We ran optB88-vdW on TaSe2 in R-3m (+3% biaxial strain in the (0001) plane) (remark: without LO-TO splitting) and found that its highest zone-center phonon is 242 cm-1.